compound; space group; system; functional; remark; result; experimental value
Ca2MnO4; No. 139; -; GGA-PBEsol; not the ground state; "average DOS within approximately ±0.2 eV of the Fermi level 0.192 states/eV per atom; electron spin polarization in an energy window around E_F 98.96 %; maximum local spin moment 2.382 Bohr magnetons"; ordered moment 2 μB (tetragonal, for Mn, 4.2 K)
LaNi2Al5; No. 71; -; GGA-PBEsol; -; average DOS within approximately ±0.2 eV of the Fermi level 0.344 states/eV per atom; -
SrNi2P2; No. 139; (110) in-plane biaxial strain of +2.4%, no out-of-plane cell relaxation; r²SCAN; -; "average DOS within approximately ±0.2 eV of the Fermi level 0.606 states/eV per atom; strain energy per atom 9.733 meV atom⁻¹; mean biaxial stress (tension positive) 3.727 GPa"; -
1T-TaS2; No. 164; uniaxial strain ε = -1.5% along [11-20]; rMS-RPBEl; -; "average DOS within approximately ±0.2 eV of the Fermi level 0.483 states/eV per atom; ⟨v_F⟩ 5.451 10⁵ m/s"; -
Fe3Ni; Immm; on the lattice of Fe3Pt; revTPSS; -; "average DOS within approximately ±0.2 eV of the Fermi level 0.978 states/eV per atom; ⟨v_F⟩ 2.707 10⁵ m/s; electron spin polarization in an energy window around E_F -67.54 %; maximum local spin moment 2.758 Bohr magnetons"; -
Y2Ga2Se; R-3m; +3% biaxial strain in the (0001) plane; DFT-LDA; -; "average DOS within approximately ±0.2 eV of the Fermi level 0.263 states/eV per atom; strain energy per atom 21.00 meV atom⁻¹; mean biaxial stress (tension positive) 5.096 GPa"; -
BaPdNiAl5; No. 44; -; GGA-PBEsol; -; average DOS within approximately ±0.2 eV of the Fermi level 0.337 states/eV per atom; -
VCo2Pb; No. 139; using the VCo2Ge cell parameters; r²SCAN; -; "average DOS within approximately ±0.2 eV of the Fermi level 0.710 states/eV per atom; ⟨v_F⟩ 1.825 10⁵ m/s; electron spin polarization in an energy window around E_F 99.84 %; maximum local spin moment 1.064 Bohr magnetons"; -
VMnIrNi; No. 47; -; WC; doubtful; "average DOS within approximately ±0.2 eV of the Fermi level 0.791 states/eV per atom; ⟨v_F⟩ 3.249 10⁵ m/s; electron spin polarization in an energy window around E_F 2.66 %; maximum local spin moment 1.896 Bohr magnetons; magneto-crystalline anisotropy energy per atom (positive values indicate an easy axis) -0.338 meV atom⁻¹; volumetric magnetocrystalline anisotropy K_mc (positive for easy axis, negative for easy plane) -4.458 MJ/m³"; -
RhAgNiAl5; No. 156; at a pressure of 6 GPa; mBEEF; -; average DOS within approximately ±0.2 eV of the Fermi level 0.212 states/eV per atom; -
NiCo6Ag; No. 123; at a pressure of 6 GPa; r²SCAN; -; "average DOS within approximately ±0.2 eV of the Fermi level 0.739 states/eV per atom; electron spin polarization in an energy window around E_F -66.58 %; maximum local spin moment 2.004 Bohr magnetons"; -
Ti4Si2SnPb; No. 10; -; DFT-LDA; -; average DOS within approximately ±0.2 eV of the Fermi level 0.570 states/eV per atom; -